Within r²SCAN, tetragonal Ta2NbRh9 [P4/mmm] is found to have a color coordinate L* of 83, a CIE 1976 a* coordinate of 3, a b* (CIELAB color) of 0.00 and a colour coordinate C* (CIELAB) of 3. Within r²SCAN, Gd2Co2Br [P-6m2] is found to have a color coordinate L* of 71, a CIE 1976 a* coordinate of 1, a b* (CIELAB color) of -2 and a colour coordinate C* (CIELAB) of 2. Within r²SCAN, rhombohedral Hf3Al4C6 [R-3m] is found to have a color coordinate L* of 59, a CIE 1976 a* coordinate of 10, a b* (CIELAB color) of 0.00 and a colour coordinate C* (CIELAB) of 10. Within r²SCAN, trigonal CaMg3Zn8 [P3m1] is found to have a color coordinate L* of 89, a CIE 1976 a* coordinate of 0.00, a b* (CIELAB color) of 0.00 and a colour coordinate C* (CIELAB) of 0.00.